| Crystal | Space group | System | Theory | Result |
|---|---|---|---|---|
| orthorhombic bismuth sulfide | Pnma | S interstitial | the study of a defect (r2SCAN+rVV10, against HSE06's band edges) | mid-gap defect formation energy in the most favourable chemical-potential limit 0.99 eV; interstitial E_f at EF = Eg/2 (elemental chemical potential) 0.99 eV |
| LiSrN | Pnma | neutral N vacancy, N-rich | r²SCAN | energy of formation 2.41 eV |
| tetragonal AgBaSF | P4/nmm | F monovacancy | the study of a defect in DD-RSH-CAM (with r2SCAN's lattice and size correction) | DD-RSH-CAM depth of the defect's deepest level from the nearer band edge 0.33 eV; DD-RSH-CAM depth of the anion-vacancy donor level below the CBM 0.33 eV |
| hexagonal Ru4Mn2BaO11 | P6_3mc | - | r²SCAN | shear modulus μ 72 GPa; Young's modulus E 188 GPa |
| rhombohedral Cu3K3As2 | R-3m | - | r2SCAN+rVV10 | mass per unit volume 3.99 g/cm^3; E_compound − E_competing phases -6 meV atom⁻¹; cohesion energy 3.04 eV per atom |
| triclinic WZn8Ag16Si7O32 | P1 | - | r2SCANh | magnetization M 0.00 μB per atom |
| monoclinic HfTeO5 | Cc | - | HSE | theoretical smallest direct gap 3.10 eV; theoretical SOC-corrected band gap 3.07 eV |
| rhombohedral AlGeO2(0001) surface | R-3m | - | r²SCAN | surface energy γ 0.64 J/m² |
| rhombohedral Ba2SrP2O8(0001) surface | R-3m | - | G₀W₀@r2SCAN, with the vacuum from r2SCAN | one-shot GW electron affinity at the most stable facet -2.73 eV; ionisation potential of the most stable crystal face from one-shot GW 5.82 eV |
| monoclinic Ti8CN2 | C2/m | neutral Ti monovacancy | r²SCAN | change in net magnetic moment per vacancy 0.00 Bohr magnetons |
| orthorhombic CoHf3(041) surface | Cmcm | non-spin-polarized | GGA-PBEsol | WF 3.70 eV |
| monoclinic Hf5YN4 | C2/m | - | r2SCANh | theoretical energy gap 0.00 eV |